Calculated properties

CrMn3Te4 (space group P-3m1), (10-10) surface, 10.7 Å film / DFT-PBE (remark: not the ground state) / net spin moment: 1.9 μ_B/atom
(110) CsCl-type CoFe surface, film thickness 12.1 Å / DFT-r2SCAN / net spin moment: 2.4 μ_B/atom
B20 MnSi (space group P213), (001) surface, 4.5 Å film / DFT-PBEsol / net spin moment: 1.1 μ_B/atom
FeCoB (space group Fmmm), (110) surface, 7.1 Å film / r²SCAN+rVV10 / net spin moment: 1.2 μ_B/atom
(110) EuSrO<sub>2</sub> surface (space group P4/mmm, #123), film thickness 5.1 Å / DFT-PBE / net spin moment: 1.7 μ_B/atom
MnFeNi<sub>2</sub> (space group I-4m2, #119) / DFT-PBEsol (remark: not the ground state) / net spin moment: 1.8 μ_B/atom
CsVAs2Te7 (space group C2), (100) surface, 10.6 Å film / DFT-PBE / net spin moment: 0.1 μ_B/atom
CrMn2O6, sheet / WC / net spin moment: 0.9 μ_B/atom
Fe<sub>3</sub>Rh<sub>3</sub>SiGe<sub>2</sub> (space group P-6, #174) / DFT-r2SCAN / net spin moment: 1.0 μ_B/atom
tolbachite (CuCl<sub>2</sub>) (space group C2/m, #12), two-dimensional (2D) nanosheet, 1-layer / PBE+D4 / net spin moment: 0.3 μ_B/atom
(100) MnSeO<sub>3</sub> surface (space group Pnma, #62), film thickness 6.0 Å / DFT (LDA) (remark: not the ground state) / net spin moment: 1.0 μ_B/atom
(111) L12 MnPt<sub>3</sub> surface (space group Pm-3m, #221), film thickness 11.2 Å / DFT-PBEsol / net spin moment: 1.1 μ_B/atom
(100) Li<sub>2</sub>VAlO<sub>4</sub> surface (space group Pmmn, #59), film thickness 8.1 Å / DFT-PBEsol / net spin moment: 0.2 μ_B/atom
(110) MnCo<sub>2</sub>Ni surface (space group Pmm2, #25), film thickness 6.1 Å / r²SCAN+rVV10 / net spin moment: 2.0 μ_B/atom
(100) VNbO<sub>4</sub> surface (space group Imm2, #44), film thickness 7.9 Å / DFT-r2SCAN / net spin moment: 0.3 μ_B/atom
ordered CrSe<sub>0.5</sub>Te<sub>0.5</sub> (space group P4mm, #99) / DFT-PBE / net spin moment: 0.1 μ_B/atom
(0001) hexagonal Ce<sub>2</sub>O<sub>3</sub> surface, film thickness 11.9 Å / DFT-PBEsol / net spin moment: 0.4 μ_B/atom
(110) RuCoPtNi surface (space group P4mm, #99), film thickness 5.6 Å / DFT-r2SCAN (remark: doubtful) / net spin moment: 1.0 μ_B/atom
Ni, (0001) film, about 10 Å thick, with Cu for the outermost Ni / DFT (LDA) / net spin moment: 0.3 μ_B/atom
(110) MnZn surface (space group Pm-3m, #221), film thickness 12.5 Å / DFT-PBE / net spin moment: 1.5 μ_B/atom
(0001) dhcp Co surface (space group P6<sub>3</sub>/mmc, #194), film thickness 6.1 Å / DFT-PBE / net spin moment: 1.7 μ_B/atom
VOClBr (space group Imm2, #44), two-dimensional (2D) nanosheet, 2-layer stack / PBE+D3(BJ) / net spin moment: 0.2 μ_B/atom
B2 MnPd (space group Pm-3m), (110) surface, 8.7 Å film / DFT-PBEsol (remark: not the ground state) / net spin moment: 2.2 μ_B/atom
Na<sub>2</sub>CuF<sub>4</sub> (space group P2<sub>1</sub>/c, #14) / DFT-r2SCAN / net spin moment: 0.1 μ_B/atom